DFT results

Q: What does DD-RSH-CAM give for Ti on the In site (Ti_In) in InAl7N8 (Cm) (an ordered alloy)?
A: The nearest-neighbour Ti–N distance, charge state +1 is 1.90 Å, the Ti displacement from the ideal lattice site, charge state +1 is 0.03 Å, the nearest-neighbour Ti–N distance, charge state 0 is 1.98 Å and the Ti displacement from the ideal lattice site, charge state 0 is 0.06 Å.

Q: What does HSE06 ΔSCF on r2SCAN geometries give for an O atom (neighbours In at 2.10 Å (which has 5 O), Zn at 2.15 Å (4 O), In at 2.15 Å (5 O), In at 2.19 Å (6 O); 2.65 Å from the defect) at an O vacancy holding one H (charge +1; as H on metal; the missing O was bonded to 3 In and 1 Ga; nearest metals In at 2.2 Å, In at 2.3 Å, Zn at 2.8 Å, In at 2.8 Å and Ga at 3.3 Å) in amorphous In-Ga-Zn oxide (In:Ga:Zn = 4:1:1) (remark: not checked against measurements; a learned potential made the glass; without the cell's charged background, about 0.2 eV higher per unit of positive charge)?
A: The O 1s XPS binding energy shift vs. the mean over O atoms in the defect-free film is -0.09 eV.

Q: What does r²SCAN give for interstitial Al (Al_i) in cubic perovskite strontium titanium trioxide?
A: The aluminum Bader net charge at a total defect charge of +3 is 2.53 e.

Task: estimate the r2SCAN + defect scattering theory result for interstitial N (N_i) in vanadium trialuminide (Al3V) (I4/mmm) (D022 structure) (remark: not checked against measurements; only the initial slope, as a whole at.% may add far less; may not be converged with the cell's size).
Answer: orientationally averaged specific residual resistivity (dilute limit) 501 μΩ cm per at.%, a-axis residual resistivity per atomic percent in the dilute limit 565 μΩ cm per at.% and c-axis residual resistivity per atomic percent in the dilute limit 372 μΩ cm per at.%

Q: What does ωB97M-V//ωB97X-D3(BJ) give for gaseous WOCl4(C2H4) (name: tetrachloro(ethylene)oxotungsten)?
A: The W 5d character of the added electron's orbital in the geometry-optimised anion is 68 %, the Cl 3p character of the added electron's orbital in the geometry-optimised anion is 29 % and the r.m.s. radius of the attached electron's orbital in the geometry-optimised anion is 1.7 Å.

Task: estimate the LAK on r2SCAN geometries result for an O atom (bonded to 3 In and 1 Zn; 2.97 Å from the defect) at an O vacancy holding two H (charge +2; as one H on metal and a hydroxyl; the missing O was bonded to 1 In and 2 Ga; nearest metals Ga at 2.0 Å, In at 2.0 Å, Ga at 2.5 Å, Zn at 3.5 Å and Ga at 3.5 Å) in In-Ga-Zn oxide (amorphous, 2:3:1 metal atomic ratio) (remark: such values missed their lab check; a learned potential made the glass).
Answer: ¹⁷O NMR quadrupolar coupling parameter C_Q 1.23 MHz

Task: estimate the PBEsol result for anatase TiO2 with 1 Ga for Ti and 1 interstitial Li in 16 formula units (lowest arrangement found, stress-free, space group C2, the ideal anatase cell's axes a ≤ b) (remark: the same calculation in r2SCAN+rVV10 missed its lab check).
Answer: soft-mode wavenumber along a 231 1/cm, soft-mode frequency along the b axis 231 1/cm, soft-mode frequency along the c axis 316 1/cm, soft-mode dielectric strength normalised to the sum over all polar phonons (E ∥ a) 0.18, soft-mode fraction of the ionic dielectric tensor component ε_ion,bb 0.18 and fraction of the c-axis ionic permittivity due to the soft mode 0.24

Q: What does HSE06 give for wurtzite AlN with Li on 4.17% of the cation sites and Hf on 8.33% of the cation sites (stress-free, one quasi-random Al42Hf4Li2N48 cell) (remark: not checked against measurements)?
A: The a-axis lattice constant is 3.155 Å and the c-axis lattice parameter is 4.994 Å.

Task: estimate the optB88-vdW//r2SCAN+rVV10 result for the reaction O-[C3H7Cl2Si]* + Hf(NMe2)4 → O-Hf(NMe2)3* + [C3H7Cl2Si]NMe2* (Hf(NMe2)4 = tetrakis(dimethylamido)hafnium) at a full inhibitor layer of trichloro(propyl)silane (bound by Si(nPr)Cl3 + H* → SiC3H7Cl2* + HCl; 2.5 per nm²), less one molecule per cell, on amorphous HfO2 with 6.7 OH per 100 Å² of surface (1.19 nm² cell) (remark: not checked against measurements; one patch of a glass that a learned potential made).
Answer: reaction energy with the products still adsorbed, referenced to the separated reactants -1.27 eV

Q: What does PBE0-D3(BJ)//ωB97X-D3(BJ) give for the gas-phase dissociation Zn(OH)(iPr-amd) → Zn(OH) + iPr-amd (iPr-amd: N,N'-diisopropylacetamidinato) (remark: not checked against measurements)?
A: The BDE at 0 K is 3.61 eV.

Task: estimate the CCSD(T)//ωB97X-D3(BJ) result for e + AlCl2(OH2) → H2O + AlCl2+ + 2e (dissociative ionization, gas phase) (remark: not checked against measurements).
Answer: 0 K thermochemical threshold energy 8.64 eV

Q: What does PBEsol give for the Nb vacancy on Si-terminated C40 NbSi2(10-11) (ideal cut) (remark: the same calculation in r2SCAN missed its lab check on pure metals' adatoms; its lowest form is Si vacancy plus Nb vacancy plus Si adatom; a lower path may exist; may depend on the cell's size; may not be converged with the cell's size; uses lower magnetic states in which it wasn't relaxed; another, rearranged cut of this plane is lower; this ideal face wouldn't be stable in equilibrium)?
A: The migration barrier along [010] is 4.10 eV, the activation energy Q for [010] diffusion, formation plus migration, at exact stoichiometry and 300 °C is 4.31 eV, the ETS − E(lowest metastable state) on the migration path along [010] is 2.87 eV and the relative saddle energy (path ∥ [010], unreconstructed defect taken as zero) is 3.25 eV.